Computed values

Compound  Case  Functional  Remark  min(a_pc, b_pc, c_pc) [angstrom]  Median of the three pseudocubic lattice parameters [angstrom]  Longest pseudocubic lattice constant [angstrom]
Hf0.5Zr0.5O2 (polar orthorhombic Pca2₁) doped with Ga on 6.25% of the cation sublattice and charge-balanced by vacancies on 1.56% of O sites  ε_xx = ε_yy = +3% referred to the polar phase's (111) plane, this phase's own lowest-energy orientation, one SQS realization, Hf15Zr15Ga2O63  r2SCAN+rVV10  not checked against measurements; the best-oriented polar phase is strongly distorted  5.090  5.133  5.248